Simulation summary

AgPd3Zn4 [R-3m] was studied in PBE (remark: doubtful: it includes the strain energy of another functional's geometry), where its energy of mixing from AgZn and PdZn in the R-3m structure equals -8.934 meV/atom.